Q: What does HSE12 give for a sheet of MnPd2O6 (P-31m) (1 layer)?
A: The CBM depth below vacuum is 5.92 eV.

Q: What does hybrid DFT (HSE06) give for the (100) surface of Cs2TlSb (Imm2) (9.2 Å film)?
A: The CBM depth below vacuum is 0.95 eV.

Task: estimate the HSE12 result for the (110) surface of InGa2Al2N5 (I4mm) (6.4 Å film).
Answer: CBM depth below vacuum 3.33 eV

Task: estimate the hybrid DFT (HSE06) result for a (010)-oriented surface of monoclinic Ba2CaUO6 (P2_1/c, No. 14) (thickness t = 6.1 Å).
Answer: CBM depth below vacuum 1.96 eV